* ZnCoMn2(1 1 0) (P4mm), 6.0 Å film: v2-sregTM total magnetic moment per atom 1.5 μ_B/atom
* AgAuMn(1 1 0) (I4mm), 11.7 Å film: DFT-HSE06 total magnetic moment per atom 1.5 μ_B/atom
* PrLi3Sb2 (P-3m1): MS-B86bl total magnetic moment per atom 0.3 μ_B/atom
* Al2IrCr(1 1 0) (Fm-3m), 6.4 Å film: DFT-r2SCAN total magnetic moment per atom 0.9 μ_B/atom
* monoclinic europous iodide(0 1 0), 8.1 Å film: HISS total magnetic moment per atom 2.3 μ_B/atom
* VTiZrHfTe8 (Cm): r2SCAN+rVV10 total magnetic moment per atom 0.1 μ_B/atom
* AlNiEr (P-62m): HSE03 total magnetic moment per atom 1.0 μ_B/atom; vs measured: saturation moment per atom 2.47 μB (Fe2P type, extrapolated from fields up to 20 kOe)
* CoPd4Fe3 (I4/mmm): DFT-HSE06 total magnetic moment per atom 1.7 μ_B/atom
* NbVO4(0 0 1) (I41/a), 5.1 Å film: DFT-r2SCAN total magnetic moment per atom 0.3 μ_B/atom
* TiCo5 (Cmmm), (100) surface, 5.2 Å film: DFT-PBEsol (remark: doubtful) total magnetic moment per atom 1.1 μ_B/atom
* Pt2FeTi (I4/mmm): DFT (LDA) total magnetic moment per atom 0.6 μ_B/atom
* Ga2Fe3, (10-11)-cut slab, about 8 Å thick, with Ru for the outermost Fe: DFT-HSE06 total magnetic moment per atom 1.4 μ_B/atom
* NbVCo2 (P4/mmm), (110) surface, 5.9 Å film: DFT-PBEsol (remark: doubtful) total magnetic moment per atom 0.0 μ_B/atom
* WV2Si6(0 0 1) (C222), 12.7 Å film: optB86b-vdW total magnetic moment per atom 0.1 μ_B/atom
* AlNiCo2(11-20) (R3m), 6.4 Å film: DFT-r2SCAN total magnetic moment per atom 1.0 μ_B/atom
* CoMn(1 0 0) (Pmma), 5.8 Å film: r2SCAN+SOC total magnetic moment per atom 2.5 μ_B/atom